First-principles data

compound, system, functional, remark, result
an N dangling bond (backed by three Ga) with added F near the interface of SiO2 on the polar faces of GaN, "1.1 Å into the GaN from interface 2, the N face, (000-1), of GaN against SiO2", HSE06 hybrid DFT, one site in one model; the passivant doesn't stay bonded at the defect; the defect moves or rebonds away from this site, "net spin moment (charge state -2) 0.00 μB; length of the F atom's shortest bond, to Si (charge state -2) 1.729 Å; intrinsic atomic orbital (IAO) charge of the F atom (charge state -2) -0.54 e"
Ga on As's site near the interface of Al2O3 on In0.5Ga0.5As(110), "3.1 Å into the In0.5Ga0.5As from interface 1, the upper (110) face of In0.5Ga0.5As against Al2O3, at a site bonded to 2 Ga + 2 In", HSE06 hybrid DFT, one site in one model, "net spin moment (charge state -2) 0.00 μB; length of the Ga atom's shortest bond, to Ga (charge state -2) 2.342 Å; intrinsic atomic orbital (IAO) charge of the Ga atom (charge state -2) -0.49 e"
Si vacancy with added 3 H near the interface of nitrided SiO2 on 4H-SiC(11-20), "4H-SiC side, 2.2 Å from interface no. 1", HSE06 hybrid DFT, one site in one model, "net spin moment (charge state 0) 1 μB; largest Hirshfeld spin of one atom, on C (charge state 0) 0.58 μB"
"C replacing O, plus added H, near the interface of an amorphous Al2O3 layer on amorphous InGa3Zn2O8", distance from interface 1 into the amorphous InGa3Zn2O8: 1.8 Å, HSE06 hybrid DFT, one site in one model; the passivant doesn't stay bonded at the defect, net spin moment (charge state +7) 0.00 μB
interstitial Na near the interface of SiO2 on Si(001) (model 2), "0.3 Å into the amorphous SiO2 from interface 1, bonded to 5 O at charge +1", HSE06 hybrid DFT, one site in one model, "net spin moment (charge state +1) 0.00 μB; length of the Na atom's shortest bond, to O (charge state +1) 2.405 Å; intrinsic atomic orbital (IAO) charge of the Na atom (charge state +1) 0.82 e"
Si dangling bond (backed by three Si) with added H near the interface of SiO2 on Si0.75Ge0.25(001) strained to Si, 0.8 angstroms inside the Si0.75Ge0.25 from interface 2, HSE06 hybrid DFT, one site in one model, net spin moment (charge state 0) 0.00 μB
"C replacing O, plus added H, near the interface of an amorphous Al2O3 layer on amorphous InGaZnO4", distance from interface 2 into the amorphous InGaZnO4: 0.1 Å, HSE06 hybrid DFT, one site in one model; the defect moves or rebonds away from this site; its depth differs with its charge, net spin moment (charge state +3) 0.00 μB
one H2 molecule on free-standing graphene with a trivacancy, in the physisorbed state, HSE06-D3(BJ) on r2SCAN+rVV10 geometries, the molecule can also react with the sheet, net spin moment 1 μB
V_O with 2 added H near the m-HfO2(001)/a-SiO2 interface, "5.9 Å inside the m-HfO2 layer, measured from interface 1", HSE06 hybrid DFT, one site in one model; its depth differs with its charge, "net spin moment (charge state -1) 1 μB; largest Hirshfeld spin of one atom, on Hf (charge state -1) 0.38 μB"
As on In's site near the interface of HfO2 on In-terminated InAs(001), "3.5 Å into the InAs from interface 2, the lower cation-terminated (001) face of InAs against HfO2, at a site bonded to 4 As", HSE06 hybrid DFT, one site in one model, "net spin moment (charge state +1) 1 μB; length of the As atom's shortest bond, to As (charge state +1) 2.532 Å; intrinsic atomic orbital (IAO) charge of the As atom (charge state +1) 0.25 e; largest Hirshfeld spin of one atom, on As (charge state +1) 0.22 μB"
a Si vacancy near the interface of ZrO2/SiO2 on Si(001), "7.2 Å into the Si from interface 1, the upper (001) face of Si against SiO2, at a site bonded to 4 Si", HSE06 hybrid DFT, one site in one model, "net spin moment (charge state 0) 0.00 μB; shortest distance across the vacancy, Si-Si (charge state 0) 2.98 Å"
interstitial O atom near the interface of Al2O3 with GaN(0001), "0.2 Å into the amorphous Al2O3 from interface 2, the N face, (000-1), of GaN against Al2O3, bonded to 3 Al at charge 0, bonded to 4 Al at charge -2", HSE06 hybrid DFT, one site in one model; the defect moves or rebonds away from this site, "net spin moment (charge state 0) 0.00 μB; length of the O atom's shortest bond, to Al (charge state 0) 1.762 Å; intrinsic atomic orbital (IAO) charge of the O atom (charge state 0) -0.89 e"
a Si dangling bond (backed by three N) with P in place of the Si near the interface of Si3N4 on the polar faces of Al0.25Ga0.75N, "1.0 Å into the amorphous Si3N4 from interface 2, the N face, (000-1), of Al0.25Ga0.75N against Si3N4", HSE06 hybrid DFT, one site in one model; the defect moves or rebonds away from this site, "net spin moment (charge state +2) 0.00 μB; length of the P atom's shortest bond, to N (charge state +2) 1.647 Å; intrinsic atomic orbital (IAO) charge of the P atom (charge state +2) 1.77 e"
"vacant N site close to the coherent, pseudomorphic Al0.5Ga0.5N/GaN(0001) interface", "GaN side of interface 2, the N-face (000-1) of GaN facing Al0.5Ga0.5N, 0.9 Å in, 1 Al and 3 Ga neighbours", HSE06 hybrid DFT, one site in one model, "net spin moment (charge state -1) 0.00 μB; shortest distance across the vacancy, Ga-Ga (charge state -1) 2.66 Å"
NH2-decorated Si dangling bond with three Si back-bonds near the Si2N2O/Si(001) interface, "1.0 Å deep in Si, measured from interface 2", HSE06 hybrid DFT, one site in one model; the passivant also bonds to other atoms; its depth differs with its charge, net spin moment (charge state 0) 0.00 μB
oxygen interstitial near the heterointerface of an amorphous ZrO2 film on amorphous Al2O3, "inside the amorphous Al2O3 film, 4.9 Å off interface 1, +2 state bonded to 2 aluminum and 1 oxygen, -2 state bonded to 4 aluminum", HSE06 hybrid DFT, one site in one model, "net spin moment (charge state -2) 0.00 μB; length of the O atom's shortest bond, to Al (charge state -2) 1.757 Å; intrinsic atomic orbital (IAO) charge of the O atom (charge state -2) -0.90 e"
Zn_i at the a-SiO2/a-InGaZnO4 interface (model no. 2), "3.9 Å into the amorphous SiO2 from interface 2, bonded to 3 O at charge +2, unbonded at charge 0", HSE06 hybrid DFT, one site in one model, "net spin moment (charge state +1) 1 μB; length of the Zn atom's shortest bond, to O (charge state +1) 1.993 Å; intrinsic atomic orbital (IAO) charge of the Zn atom (charge state +1) 0.92 e; largest Hirshfeld spin of one atom, on Zn (charge state +1) 0.68 μB"
O-vacancy defect near the interface of an amorphous La2O3 film on amorphous SiO2, "at a depth of 4.0 Å in amorphous La2O3 from interface 2, 4-fold coordinated by La", HSE06 hybrid DFT, one site in one model, "net spin moment (charge state -2) 2 μB; shortest distance across the vacancy, La-La (charge state -2) 3.75 Å; largest Hirshfeld spin of one atom, on La (charge state -2) 0.36 μB"
As-for-W substitution in a freestanding 2H-phase WSe2 monolayer, -, HSE06 hybrid DFT, "such sites, shapes and spins missed their lab check", "net spin moment (charge +1) 0.0 μB; distance from the As atom to its nearest neighbour, Se (charge +1) 2.52 Å; Bader charge of the As atom (charge +1) 0.48 e; net spin moment (charge 0) 1 μB; distance from the As atom to its nearest neighbour, Se (charge 0) 2.51 Å; Bader charge of the As atom (charge 0) 0.51 e"
single Se atom on a pristine freestanding 1H-WSe2 monolayer, saddle-point configuration for penetration, r2SCAN+rVV10, "bonds of the sheet break open; new bonds form within the sheet; the top is a crossing of two spin states, not a saddle; changing places with one of the sheet's atoms may be far easier", net spin moment 2 μB
interstitial In atom in a-SiOₓ (x = 1.75), "q = +3, ensemble mean over amorphous models, lowest-energy site in each", r2SCAN meta-GGA, the glass is a bond-switching model, net spin moment 0.0 μB
a Ge vacancy near the interface of SiO2 on Si0.5Ge0.5(001) strained to Si, "9.1 Å into the Si0.5Ge0.5 from interface 2, at a site bonded to 2 Ge + 2 Si", HSE06 hybrid DFT, one site in one model, "net spin moment (charge state -2) 0.00 μB; shortest distance across the vacancy, Si-Si (charge state -2) 2.61 Å"